DFT results

compound	case	functional	remark	result
gas-phase dissociative electron attachment e⁻ + SiPhF2 → SiF2⁻ + Ph	-	B2GP-PLYP-D3(BJ)//ωB97X-D3(BJ)	not checked against measurements	thermochemical threshold Eth(0 K) 2.01 eV
trifluoroacetylacetone (enol) adsorbed on Ru(0001), with a quarter layer of O in hcp hollows (2×2)	intact molecule, surface coverage 0.99 nm^-2	vdW-DF2	-	shortest O(adsorbate)-Ru(surface) bond length 2.14 Å
free pair of neutral palladium and iridium atoms	lowest state found, a positive value means Ir is the positive end of the dipole	scalar-relativistic r2SCAN	-	μ at 1.5 Å separation 0.17 D; μ at 1.6 Å separation -0.06 D; μ at 1.8 Å separation -0.98 D; μ at 2 Å separation -1.60 D; μ at 2.2 Å separation -1.20 D
methylated silica glass (SiCOH) with equal numbers of methyl groups and Si atoms (simulation cell Si22C22O33H66)	reaction Si-CH3 + HCl → Si-Cl + CH4 of one molecule with one Si-CH3 bond, single site chosen for a low-energy product: bond length 1.85 Å, Si under attack with 2 O and 2 C neighbors, departing C with 3 H and 1 Si neighbors and angles to the bond of 110°, 111° and 112°	transition-state theory on r2SCAN+rVV10	not checked against measurements; the glass is a bond-switching model; no tunnelling or back reaction	decadic logarithm of the kinetic prefactor in s⁻¹ with the zero-point vibrational term at 25 °C 12.4; log₁₀ of the elementary-step rate constant in s⁻¹ once the molecule has reached the bond, at 400 °C 2.0; log₁₀ k_eff (effective rate per bond in s⁻¹, equilibrium with 1 bar gas, 400 °C) -5.4; decadic logarithm of the kinetic prefactor in s⁻¹ with the zero-point vibrational term at 400 °C 12.3; log₁₀ of the elementary-step rate constant in s⁻¹ once the molecule has reached the bond, at 900 °C 6.3; log₁₀ k_eff (effective rate per bond in s⁻¹, equilibrium with 1 bar gas, 900 °C) -0.7
CuH⁻ production from (CuH)2(g) by electron attachment with loss of neutral CuH	-	r2SCAN-D4//ωB97X-D3(BJ)	not checked against measurements	thermochemical threshold Eth(0 K) 0.88 eV
amorphous In-Ga-Zn oxide (In:Ga:Zn = 1:2:1)	In atom (neighbours O at 2.11, 2.13, 2.17, 2.17, 2.23 and 2.36 Å; nearest metal Zn at 2.92 Å; 5.3 Å from the defect) at an O vacancy (charge +1; the missing O was bonded to 2 In and 1 Ga; nearest metals Ga at 1.9 Å, In at 2.2 Å, In at 2.3 Å, Zn at 2.9 Å and In at 3.7 Å)	HSE06 on r2SCAN geometries	a learned potential made the glass; this form is never the stable one in HSE06	integrated s spin density within the atom's PAW sphere 0.002 electrons; p contribution to the atom's net spin in its projector augmented-wave (PAW) sphere 0.002 electrons; d-orbital spin population in the atom's PAW sphere 0.001 electrons
gaseous FeCp(NH2)	name: amido(cyclopentadienyl)iron	ωB97M-V//ωB97X-D3(BJ)	a structure keeps a stray imaginary mode; spin-contaminated	ΔE for cation relaxation from the neutral equilibrium structure -0.19 eV
tetragonal (P42/nmc) HfO2 with Ca on 3.12% of the cation sites and compensating vacancies on 1.56% of the O sites	clamped to the polar phase's (001) plane at -1% biaxial strain, in its own lowest orientation, one quasi-random Hf31CaO63 cell	DFT-r2SCAN	not checked against measurements; the tetragonal cell has distorted in this method	shortest lattice parameter of the pseudocubic cell 4.983 Å; length of the middle pseudocubic axis 5.130 Å; longest pseudocubic lattice constant 5.198 Å
gas-phase reaction Hf(CH3O)3Cp + HOSiH2OSiH2OH → Hf(OSiH2OSiH2OH)(CH3O)2Cp + CH3OH	path: direct proton transfer from the second OH; second reactant: a molecular model of a pair of neighbouring silanols; surface modeled: silica	transition-state theory with Eckart tunneling on ωB97M-V//ωB97X-D3(BJ)	not checked against measurements; overstated, as the saddle lies below the reactants	log10 k at 100 °C (high-pressure limit, k in cm³ molecule⁻¹ s⁻¹) -11.5; log10 k at 200 °C (high-pressure limit, k in cm³ molecule⁻¹ s⁻¹) -12.9; log10 k at 300 °C (high-pressure limit, k in cm³ molecule⁻¹ s⁻¹) -13.9; log10 k at 400 °C (high-pressure limit, k in cm³ molecule⁻¹ s⁻¹) -14.5
tetragonal (P42/nmc) HfO2 with Gd on 12.5% of the cation sites and compensating vacancies on 3.12% of the O sites	clamped to the polar phase's (111) plane at +2% biaxial strain, in its own lowest orientation, one quasi-random Hf28Gd4O62 cell	r2SCAN+rVV10	the tetragonal cell is distorted, and is tetragonal only on average	mean Z* of Gd 4.01 e; mean Z* of Hf 5.17 e; mean Z* of O -2.59 e
Y-substituted wurtzite GaN (8.33% cation-site substitution)	(0001) film, -1% biaxial strain, one Ga44Y4N48 SQS	r2SCAN+rVV10	not checked against measurements	static relative permittivity εr normal to c at constant strain 9.88; ε33^S (static) 11.34
clean (-111)-oriented monoclinic ZrO2 surface	surface Zr atom (bonded to 6 O, and to O of the adsorbate; 1.4 Å below the adsorbate-free surface's top heavy atom; one of 2 alike) beside reacted hexafluoroacetylacetone (enol) (split into C5HF6O2 (on Zr) and H (on O)), adsorbed at an areal density of 0.75/nm²	PBEsol ΔSCF on r2SCAN+rVV10 geometries	its lab check passed, but had no case like this; other products may be lower; less sure for a transition metal in a compound	Zr 3d5/2 CLS relative to the substrate component 0.10 eV
amorphous In-Ga-Zn-O (In:Ga:Zn = 3:1:1)	O atom (bonded to 3 In at 2.08 to 2.28 Å), pristine structure from quench run 2	r2SCAN with semicore states	such values missed their lab check; a learned potential made the glass	NQCC C_Q for ¹⁷O 4.24 MHz
amorphous InGaZnO4 (a-InGaZnO4)	H atom (neighbours In at 1.75 Å (which has 4 O), In at 2.45 Å (4 O); nearest O at 2.81 and 2.93 Å) at an O vacancy holding two H (charge 0; as two H on metals; the missing O was bonded to 2 In and 1 Zn; nearest metals In at 2.0 Å, In at 2.4 Å, Zn at 3.2 Å, Ga at 3.3 Å and Ga at 3.6 Å)	LAK on r2SCAN geometries	such values missed their lab check, which had only other elements; a learned potential made the glass	nuclear quadrupole coupling constant C_Q of ²H 0.058 MHz; quadrupolar asymmetry 0.23
Al0.75Sc0.25N constrained to the flat-layered hexagonal structure and containing 18.8% Ca on a cation basis plus compensating V_N on 6.25% of the N sublattice	fully relaxed, single Al27Sc12Ca9N45 SQS	DFT-PBEsol	the same calculation in HSE06 missed its lab check	calculated electronic band gap (counting any defect levels) 0.76 eV
α-GaN	carbon dopant on a gallium site	DFT-HSE06	-	shortest C–N separation, defect charge +1 1.56 Å; Δr(C) from the lattice site, q = +1 0.02 Å
otherwise H-passivated Ge(110) surface	reaction H2Se(g) → SeH* + H* (dissociative adsorption) at two bonded surface atoms (bare Ge and bare Ge), 1.36 nm² simulation cell	transition-state theory on HSE06-D3(BJ)//r2SCAN+rVV10 with a ωB97M-V cluster correction	r2SCAN+rVV10 missed its lab check on barriers	log10 of the reaction rate per free site in s⁻¹ from the gas at 1 Torr and 300 °C 4.3; log10 of the reaction rate per free site in s⁻¹ from the gas at 1 Torr and 400 °C 4.0; log10 of the reaction rate per free site in s⁻¹ from the gas at 1 Torr and 500 °C 3.7; log10[k(300 °C)/s⁻¹], starting from the adsorbed state 8.8; log10[k(400 °C)/s⁻¹], starting from the adsorbed state 9.3; log10[k(500 °C)/s⁻¹], starting from the adsorbed state 9.7
1-methoxy-2-methyl-2-propanol adsorbed on α-cristobalite SiO2(101) with 4.9 single silanols per nm²	coverage 0.61 per nm², intact	r2SCAN+rVV10	-	O-H(surf)···O hydrogen bond length (shortest, H···O) 1.72 Å; largest-magnitude change in C-O bond length on adsorption (signed) 0.012 Å; largest-magnitude change in O-H bond length on adsorption (signed) 0.011 Å
clean p(2×2)-reconstructed Si0.5Ge0.5(100) surface with asymmetric dimers	C atom (in C4H10Al; bonded to 3 H and C; one of 2 alike) of reacted AlEt3 (split into C4H10Al (on Ge) and C2H5 (on Si)), adsorbed at an areal density of 0.82/nm²	HSE06 ΔSCF on r2SCAN+rVV10 geometries	its lab check passed, but had no case like this; one random arrangement of the alloy; other products may be lower	C 1s binding energy (referenced to the vacuum level of the adsorbate-free surface, calibrated to one measured line) 289.42 eV
the gas-phase dissociative ionization e⁻ + B(SMe)3 → B(SMe)2 + SMe⁺ + 2 e⁻	-	B2GP-PLYP-D3(BJ)//ωB97X-D3(BJ)	not checked against measurements	thermochemical threshold Eth(0 K) 13.32 eV
Sr/Ti co-substituted wurtzite AlN with cation-site fractions of 12.5% Sr and 12.5% Ti	fully relaxed, single Al36Sr6Ti6N48 SQS, single domain	DFT-HSE06	not checked against measurements	piezoelectric stress coefficient e33 1.25 C/m2; piezoelectric stress coefficient e31 -0.42 C/m2; piezoelectric stress coefficient e15 -0.31 C/m2; e31,f -0.90 C/m2
clean Rh(111) surface	O atom (bonded to C, and to Rh of the surface; accepting an H bond from O) of intact adsorbed hexafluoroacetylacetone (enol), adsorbed at an areal density of 1.01/nm²	RPBE ΔSCF on r2SCAN+rVV10 geometries	not checked against measurements	core-level O 1s binding-energy shift (relative to O bonded to C in gaseous Hhfac, after adding the adsorbate-free surface's work function) -3.32 eV
(CH3)3CNH2 adsorbed on the W (110) facet	-	r2SCAN+rVV10//rev-vdW-DF2	the same calculation in rev-vdW-DF2 missed its lab check on binding energies	adsorption free energy in the harmonic approximation at 200 °C and 10 Pa -0.30 eV; adsorption free energy in the harmonic approximation at 300 °C and 10 Pa -0.04 eV; adsorption free energy in the harmonic approximation at 400 °C and 10 Pa 0.21 eV
Si–Ge bond cleavage in SiH2(GeH3)-GeH3 (a cluster model of SiGe) by HF2⁻ in aqueous solution	3 extra explicit H2O, [etchant] = 1 M, associative pathway	DLPNO-CCSD(T)/CBS//B3LYP-D4 plus ωB97M-V/SMD solvation	this method missed its lab check; the change with temperature is unreliable; rough, as its top isn't a saddle; ωB97M-V's barriers for Ge and SiGe are far above those from measured etch rates	decadic logarithm of the Eyring–Polanyi rate per bond in s⁻¹ at 80 °C with etchant at 1 mol dm⁻³ -1.9